Calculated properties

Within DFT (PBEsol), HfTaCu (P4/nmm) is found to have a lowest optical phonon at the zone centre (negative if imaginary) of 64.25 cm⁻¹.
Within DFT (PBEsol), NiAu2In4 (R-3m) is found to have an elastic constant C33 of 133.3 GPa, an elastic constant C44 of 37.23 GPa, a Poisson's ratio (Hill average) of 0.381, a longitudinal speed of sound in a polycrystal of 3.344 km/s, a transverse speed of sound in a polycrystal of 1.469 km/s and an elastic Debye temperature of 178.9 K.
Within AM05, Ni2B (P6_3/mmc) is found to have a density of states within about 0.2 eV of the Fermi level of 0.621 states/eV per atom.
Within SCAN+rVV10, HfSe2 (R-3m) (+3% biaxial strain in the (0001) plane) is found to have a volume of 26.8 Å³ per atom.
Within PBEsol+DMFT, Sc3Co2Ga (P4/mmm) (-3.6% uniaxial strain along [001]) is found to have a largest lasting moment of a d shell in the paramagnet of 0.364 μB, a largest instantaneous moment of a d shell of 1.468 μB and a mass enhancement of the quasiparticles of 1.548.
Within DFT (r2SCAN), SrGaPO (P3m1) (on the lattice of BaGaPO) is found to have a mean distance to the nearest neighbour of 2.192 Å.
Within hybrid DFT (HSE06), HfTe2 (P6_3mc) (on the lattice of TiTe2) is found to have a density of states within about 0.2 eV of the Fermi level of 0.259 states/eV per atom.
Within hybrid DFT (HSE06), LiY4Zn2Al (R-3m) is found to have a density of states within about 0.2 eV of the Fermi level of 0.730 states/eV per atom.
Within DFT (PBEsol), Sr6Te4SSe (C2/m) is found to have a bulk modulus of 39 GPa.
LaAuSe2 (Pnnm) was studied in PET-OMat-S+D3(BJ) (machine-learned potential) (remark: without LO-TO splitting), where its highest zone-center phonon equals 222 cm⁻¹.
Within ωB97X, InAl2N3 (I-4m2) (at 10 GPa) is found to have a calculated band gap of 8.45 eV.
Within PET-OMat-S+D3(BJ) (machine-learned potential), AuAlSeS (Pma2) is found to have a bulk modulus of 27 GPa.
InGa2AlAs4 (Amm2) was studied in hybrid DFT (HSE06), where its calculated band gap equals 1.20 eV.
Within N12, CuAlI4 (I-4) (remark: doubtful: it relaxed to a cell whose proportions differ from the given one's by over 8%) is found to have a formation energy of -0.50 eV per atom.
Within HSE06+D3(BJ), C2H3AgClN (P2_1/m) (at 4.5 GPa) (remark: without LO-TO splitting) is found to have a highest zone-center phonon of 3173 cm⁻¹.
Ti2Ni2Ga (Cmmm) was studied in DFT (r2SCAN), where its lattice constant a equals 3.836 Å, its lattice constant b equals 12.40 Å, its lattice constant c equals 2.912 Å, its density equals 6.782 g/cm³ and its mean distance to the nearest neighbour equals 2.441 Å.